Simulation summary

## Zr2TaIr in #131
DFT-PBEsol results
remark: without LO-TO splitting
highest phonon wavenumber at q = 0 (without LO–TO splitting): 279 cm-1

## K3ZnF6 in #2
DFT-HSE06 results
G_VRH: 12.45 GPa
E_Hill: 33.35 GPa
Poisson's ratio νH in the Hill approximation: 0.340
speed of sound (longitudinal, polycrystalline): 4.180 km s⁻¹
transverse wave speed cT in a polycrystalline solid: 2.059 km s⁻¹
θD from elastic constants: 268.9 K

## HfSi4C3Ge2 in Cm
r2SCAN+rVV10 results
mean atomic volume: 14.6 A^3/atom

## TiHf2NbC2 in #6
r2SCAN+rVV10 results
ΔHf: -0.72 eV per atom

## VW in Fd-3m, -0.75% biaxial strain in the (111) plane
PET-OMat-S (machine-learned potential) results
lowest Γ-point phonon frequency excluding acoustic modes (imaginary reported as negative): 180.8 cm-1

## ordered GaP0.25As0.25Sb0.5 in #115, with the lattice vectors of In4PAsSb2
DFT-HSE06 results
calculated band gap Eg: 0.00 eV

## CoAlF5 in #71
DFT-r2SCAN results
mean atomic volume: 11.5 A^3/atom

## Sr2Lu2AgAuS6 in #38
DFT-HSE06 results
harmonic mean of the directional hole effective masses: 0.596 m₀
largest normal-mode wavenumber at the simulation cell's Brillouin-zone center: 313.5 cm-1
formation energy referenced to the Cmcm phases of SrLuAuS3 and SrLuAgS3: -0.681 meV atom⁻¹